Calculated properties

cubic AlPt₃ [Pm-3m, cubic] | r2SCAN | shear modulus 100 GPa | E 265 GPa
monoclinic Cs₃KLi₂P₂O₈ [P2₁/m, monoclinic] | r2SCAN | shear modulus 14 GPa | E 38 GPa
ThSe2 [P-3m1] | r2SCAN+rVV10 | shear modulus 13 GPa | E 34 GPa
rhombohedral AlGa₁₅Ir₁₄Co [R3m, rhombohedral] | r2SCAN | shear modulus 83 GPa | E 222 GPa